First-principles data

We ran PBE on NaBaSrO<sub>6</sub>Cl [F-43m, no. 216] (remark: doubtful) and found that its directionally averaged hole effective mass (harmonic mean) is 1.816 mₑ.

We ran r2SCAN on a neutral vacancy on the Cu sublattice (next to 4 Al and 4 Cu) in NiCu<sub>2</sub>Al [F-43m, no. 216] (simulation box of 32 atoms) and found that its near-Fermi-level density of states (DOS, window half-width ≈ 0.4 eV) is 0.396 states/eV per atom.

When a neutral vacancy on the Si sublattice in SnSi<sub>2</sub> [I4/mmm, no. 139] (simulation box of 27 atoms) is calculated with PBEsol (remark: doubtful), the near-Fermi-level density of states (DOS, window half-width ≈ 0.4 eV) is 0.487 states/eV per atom.

We ran LDA on ZrSnS<sub>4</sub> [P3m1, no. 156] and found that its calculated largest gap near E<sub>F</sub> is 0.720 eV and its calculated electronic gap between occupied and empty levels is 0.720 eV.

We ran WC on a (001)-oriented surface of W<sub>2</sub>Ag [Fmmm, no. 69] (20.8 Å thick film) and found that its near-Fermi-level density of states (DOS, window half-width ≈ 0.2 eV) is 0.778 states/eV per atom.

When In<sub>3</sub>Al<sub>2</sub>GaN<sub>6</sub> [Cm, no. 8] is calculated with PBEsol, the E<sub>form</sub> is -0.48 eV/atom.

When a (010)-oriented surface of W<sub>3</sub>Mo<sub>2</sub> [Fmmm, no. 69] (8.9 Å thick film) is calculated with r2SCAN, the mean distance to the closest neighbouring atom is 2.672 Å, the geometric slab thickness excluding atomic radii is 6.583 Å and the min. internuclear distance is 2.665 Å.

We ran r2SCAN on a S dopant on a P site in Al<sub>3</sub>PAs<sub>2</sub> [P3m1, no. 156] (1-in-4 replacement) and found that its lattice parameter a is 3.973 Å, its lattice parameter c is 9.646 Å, its average nearest-neighbor distance at the 4-coordinate dopant site is 2.470 Å and its volume change per atom is -0.462 %.

When W<sub>2</sub>Mo<sub>5</sub> [C2/m, no. 12] is calculated with PET-OMAD-S (machine-learned potential), the cell volume per atom is 15.4 Å^3/atom.

We ran PET-OMat-S (machine-learned potential) on a (001)-oriented surface of MnS<sub>2</sub> [Pa-3, no. 205] (11.0 Å thick film) and found that its specific surface energy is 0.92 J/m2.

When a sheet of TiMoTe3Se is calculated with HSE06 (remark: doubtful: this k-mesh is coarse for a metal), the work function is 4.92 eV.

We ran SCAN on Sb substituting for Ge in Ge3SiO8 [R-3] (1 in 6) and found that its net spin magnetic moment per cell is 0.918 μB and its largest atomic spin magnetic moment is 0.300 μB.